| Compound | Symmetry | System | Functional | Remark | Result |
|---|---|---|---|---|---|
| V5Sb4 | I4/m | point defect W(V) (12-fold site), substituted fraction x = 1/15 | OFR2 | doubtful: it includes the strain energy of another functional's geometry | substitution energy 0.23 eV |
| Si2GeSn(100) surface | Ama2 | 6.0 Å slab, dangling bonds saturated with H | r2SCAN meta-GGA | - | electron affinity χ 3.36 eV |
| Ti2NbSb | P4/mmm | - | TM | - | density of states within about 0.2 eV of the Fermi energy 0.799 states/eV per atom; mean magnitude of the group velocity on the Fermi surface 3.118 10⁵ m/s |
| In2Te5 | C2/m | sheet, 1L | mTASK | - | theoretical electronic band gap 1.82 eV |
| YBiC3N6 | R3c | - | HSE06 hybrid DFT | - | theoretical electronic band gap 3.94 eV |
| ZrRh | Cmcm | - | r2SCAN meta-GGA | - | heat of formation -0.88 eV atom⁻¹ |
| Hf2ZrGeO8 | I-42m | neutral O vacancy (3-fold site), 24-atom cell | DFT-LDA | - | theoretical largest energy gap near the Fermi level 2.412 eV; theoretical energy of the lowest unoccupied state relative to the highest occupied state 1.142 eV |
| Fe4PtNi(110) surface | Pmmm | 6.2 Å thick film | HSE06 hybrid DFT | - | theoretical electronic band gap 0.00 eV |
| Ni2Ge3O8 | C2/m | (100) surface, 9.4 Å film | DFT-LDA | - | total magnetic moment per atom 0.31 μB per atom |
| BaRu2Ge2(010) surface | Fddd | 15.7 Å thick film | GAM | - | work function φ 3.66 eV |
| Sc2Mn2PbSi | Imma | - | r2SCAN meta-GGA | - | average distance d_avg from Si to the 9 nearest atoms 2.807 angstrom |
| C15 NbCr2 | - | point defect Cu(Cr), substituted fraction x = 1/16 | vdW-DF-cx | doubtful: it includes the strain energy of another functional's geometry | substitution energy 0.60 eV |